Simulation summary

With LAK on r²SCAN geometries, we obtain for a Ga atom (bonded to 4 O at 1.82 to 1.90 Å) in a-InGaZnO₄ obtained at a quenching rate of 3 K ps⁻¹ (non-defective cell, melt-quench realization 3) (remark: such values missed their lab check; a learned potential made the glass) a quadrupole interaction constant C_Q of the ⁷¹Ga nucleus of 18.9 MHz.